First-principles data

NH4At (space group Imm2, No. 44), (001) in-plane biaxial strain of +2% / HSE06 / calculated smallest valence-to-conduction band gap at the same k-point 3.814 eV
Fe2P-type Pd2Ge, (0001) in-plane biaxial strain of -2% / r2SCAN / lattice parameter a 6.541 Å / lattice constant c 3.629 Å / mass density 10.58 g/cm³ / average nearest-neighbor distance ⟨dNN⟩ 2.500 Å / min. Pd–1NN distance 2.443 Å / maximum distance from Pd to its first-shell neighbors 2.919 Å [observed: unstrained Pd2Ge (Fe2P type, P-62m): a = 6.712, c = 3.408 Å, density = 10.69 g/cm³ (X-ray density)]
Sr2AuGe (strontium gold germanide) (space group Amm2, No. 38) / PBEsol / lowest zone-centre optic mode frequency (negative when imaginary) 67.81 cm⁻¹ / total EPC strength λ 0.375 / electron MFP at room temperature 5.158 nm
ordered AlP0.8As0.2 (space group I-4m2, No. 119) / HSE06 / calculated smallest valence-to-conduction band gap at the same k-point 2.350 eV